{"compound": "C4GaTa2Ti", "space_group": "P2/m", "method": "vdW-DF2", "volume [Å³ per atom]": 11.6}
{"compound": "BBrMg2N2", "space_group": "C2/c", "system": "at 2 GPa", "method": "r²SCAN", "remark": "without LO-TO splitting", "top optical phonon [cm⁻¹]": 1780}
{"compound": "GePb2Si2", "space_group": "R-3m", "method": "optB86b-vdW", "remark": "doubtful: it includes the strain energy of another functional's geometry", "energy of formation [eV per atom]": 0.28}
{"compound": "Fe2In3Mn", "space_group": "Cmmm", "method": "r2SCAN+rVV10", "net moment [μB per atom]": 0.00}
{"compound": "Sc2AlIn3Se6", "space_group": "Cm", "method": "PBEsol", "shear modulus (Hill average) [GPa]": 24.87, "Young's modulus (Hill average) [GPa]": 63.48, "highest zone-centre vibration of the computed cell [cm⁻¹]": 290.4, "energy of mixing from ScInSe2 and AlInSe2 in the R3m structure [meV/atom]": 20.46, "Poisson's ratio (Hill average)": 0.276, "longitudinal speed of sound in a polycrystal [km/s]": 3.852}
{"compound": "Sc3Se2S", "space_group": "Cmcm", "method": "SevenNet-l3i5 (machine-learned potential)", "energy of formation [eV per atom]": -1.67}
{"compound": "Al3Co4Mo", "space_group": "P4/mmm", "method": "SevenNet-0 (machine-learned potential)", "elastic constant C44 [GPa]": 77.36, "Poisson's ratio (Hill average)": 0.383, "longitudinal speed of sound in a polycrystal [km/s]": 6.199, "transverse speed of sound in a polycrystal [km/s]": 2.699, "elastic Debye temperature [K]": 392.4}
{"compound": "BaFSe2Y", "space_group": "P4/mmm", "method": "PET-MAD-S 1.6+D3(BJ) (machine-learned potential)", "volume [Å³ per atom]": 27.0}
{"compound": "ordered Mg0.5Hg0.25Zn0.25S", "space_group": "P3m1", "method": "HSE06", "calculated smallest direct gap [eV]": 2.135}
{"compound": "AlAuSe2", "space_group": "I-42d", "method": "DD-RSH-CAM", "calculated band gap [eV]": 1.44}
{"compound": "CSi3Sn2", "space_group": "Imm2", "system": "+1.5% biaxial strain in the (100) plane", "method": "r²SCAN", "density of states within about 0.2 eV of the Fermi level [states/eV per atom]": 0.158, "energy relative to the unstrained cell [meV/atom]": 5.008, "mean in-plane stress, positive in tension [GPa]": 2.417}
{"compound": "Hf2S3Se3Sn", "space_group": "P3m1", "system": "-1.5% biaxial strain in the (0001) plane", "method": "rVV10", "lowest optical phonon at the zone centre (negative if imaginary) [cm⁻¹]": 18.75}
{"compound": "Ta9Sn2Pb", "space_group": "C2/m", "system": "-1.2% biaxial strain in the (100) plane", "method": "vdW-DF-cx", "density of states within about 0.4 eV of the Fermi level [states/eV per atom]": 0.701}
{"compound": "AlNiRuTi", "space_group": "F-43m", "method": "PET-OMat-S (machine-learned potential)", "shear modulus (Hill average) [GPa]": 53.17, "Young's modulus (Hill average) [GPa]": 145.6, "elastic constant C11 [GPa]": 211.7, "elastic constant C12 [GPa]": 172.4, "elastic constant C44 [GPa]": 100.8, "Poisson's ratio (Hill average)": 0.369}
{"compound": "CdLi2Sn", "space_group": "F-43m", "method": "PET-MAD-S 1.6 (machine-learned potential)", "remark": "without LO-TO splitting", "top optical phonon [cm⁻¹]": 289}
{"compound": "Y2Ga", "space_group": "I4/mcm", "method": "MACE-MPA-0 (machine-learned potential)", "volume [Å³ per atom]": 26.9}
{"compound": "ordered Zn0.4Cd0.6S0.2Se0.8", "space_group": "Imm2", "system": "+1.5% biaxial strain in the (001) plane", "method": "PBEsol", "energy relative to the unstrained cell [meV/atom]": 1.924, "mean in-plane stress, positive in tension [GPa]": 0.812}
{"compound": "K2PdSe2", "space_group": "Immm", "method": "HSE06@PBE", "calculated smallest direct gap [eV]": 2.384}
{"compound": "BeO2", "space_group": "Pa-3", "system": "+2% biaxial strain in the (001) plane", "method": "rMS-RPBEl", "calculated smallest direct gap [eV]": 4.536}
{"compound": "Zn2STe", "space_group": "P3m1", "system": "+2% uniaxial strain along [11-20]", "method": "HSE06", "calculated smallest direct gap [eV]": 1.252, "energy relative to the unstrained cell [meV/atom]": 2.151, "uniaxial stress, positive in tension [GPa]": 1.399}
{"compound": "Br2CaCl4SbTl", "space_group": "C2", "system": "-3% uniaxial strain along [001]", "method": "r²SCAN", "remark": "without LO-TO splitting", "top optical phonon [cm⁻¹]": 238}
{"compound": "FK2O2Rh", "space_group": "P-3m1", "method": "r2SCAN50", "calculated smallest direct gap [eV]": 7.577}
{"compound": "Mg2Cd3S3Te2", "space_group": "R3m", "system": "+1.6% uniaxial strain along [11-20], other dimensions held", "method": "HSE06", "calculated smallest direct gap [eV]": 1.010, "energy relative to the unstrained cell [meV/atom]": 1.673, "uniaxial stress, positive in tension [GPa]": 1.173}
{"compound": "AuNi2W", "space_group": "P4/mmm", "method": "PBEsol", "lowest optical phonon at the zone centre (negative if imaginary) [cm⁻¹]": 80.79, "resistivity from phonons at 300 K (in the basal plane) [μΩ cm]": 8.275, "resistivity from phonons at 300 K (along c) [μΩ cm]": 9.483, "electron-phonon coupling constant λ": 0.259, "electrons' mean free path at 300 K [nm]": 11.89}